When a neutral Sn vacancy (site 3 of 3) in Sn₃Ge₅ in P3m1 (32-atom cell, Sn-rich) is calculated with PET-MAD-S 1.6+D3(BJ) (machine-learned potential), the formation energy E_f is 2.5 eV.

When a neutral Ge vacancy in GeSiO₄ in I4̄ (30-atom cell, from the pure elements) is calculated with DFT (PBEsol), the formation energy E_f is 9.2 eV.

When a neutral Cs vacancy in CsGeI3 in R3m (45-atom cell, from the pure elements) is calculated with PBEsol+D3 (remark: doubtful: it includes the strain energy of another functional's geometry), the formation energy E_f is 4.3 eV.

We ran r²SCAN+rVV10 on neutral Au on the P site (next to 1 Au and 3 Tl) in AuTlP₂ in R3m (28-atom cell, from the pure elements) (remark: doubtful: it includes the strain energy of another functional's geometry) and found that its formation energy E_f is -0.2 eV.

We ran r²SCAN+rVV10 on a neutral Te vacancy (site 4 of 4) in MoZrTe₄ in P2₁/m (24-atom cell, from the pure elements) and found that its formation energy E_f is 2.1 eV.

When a neutral Te vacancy (next to 3 Bi, 1 In and 2 Sb) in a sheet of InBi₂SbTe₆ (20-atom cell, from the pure elements) is calculated with DFT (PBEsol), the formation energy E_f is 1.6 eV.

We ran PBEsol+D3 on a neutral Al vacancy (site 2 of 2) in Ga3Al2As5 in R3m (40-atom cell, from the pure elements) (remark: doubtful: it includes the strain energy of another functional's geometry) and found that its formation energy E_f is 3.8 eV.

When neutral As on the Ag site in AgSrAs in P6₃/mmc (24-atom cell, from the pure elements) is calculated with PET-MAD-S 1.6 (machine-learned potential), the formation energy E_f is 0.8 eV.

We ran AM05 on a neutral C vacancy (next to 3 Si and 1 Ta) in TaSiC₂ in R3m (28-atom cell, from the pure elements) (remark: doubtful: it includes the strain energy of another functional's geometry) and found that its formation energy E_f is 1.6 eV.

When neutral O in an interstitial position in SnSi₄ in Cm (30-atom cell, Si-rich) is calculated with DFT (PBE), the formation energy E_f is -3.0 eV.

We ran SevenNet-0 (machine-learned potential) on a neutral Ti vacancy (site 3 of 4) in TiSiC₂ in P3m1 (48-atom cell, from the pure elements) and found that its formation energy E_f is 7.3 eV.

When Ti (P63/mmc) is measured, the vacancy formation energy is 1.27 eV. We ran MACE-MPA-0 (machine-learned potential) on a neutral vacancy in fcc titanium (27-atom cell, from the pure elements) and found that its formation energy E_f is 2.1 eV.

We ran PBE+D3 on a neutral O vacancy (next to 1 Mg and 3 Zn) in ZnMgO₂ in P3m1 (under -4.5% of biaxial strain in the (0001) plane, 36-atom cell, from the pure elements) (remark: doubtful: it includes the strain energy of another functional's geometry) and found that its formation energy E_f is 3.9 eV.

We ran r²SCAN+rVV10+SOC on a neutral Au vacancy (site 1 of 2) in Au3Ag3Sn2 in Amm2 (32-atom cell, from the pure elements) (remark: doubtful: it includes the strain energy of another functional's geometry) and found that its formation energy E_f is 0.5 eV.

When a neutral Mg vacancy (next to 3 Se and 1 Te) in Zn₄Mg₂Se₃Te₃ in P3m1 (36-atom cell, from the pure elements) is calculated with PBE+D3 (remark: doubtful: it includes the strain energy of another functional's geometry), the formation energy E_f is 4.0 eV.

We ran SevenNet-0 (machine-learned potential) on a neutral Si vacancy in strontium disilicide in R3̄m (36-atom cell, Si-rich) and found that its formation energy E_f is 1.9 eV.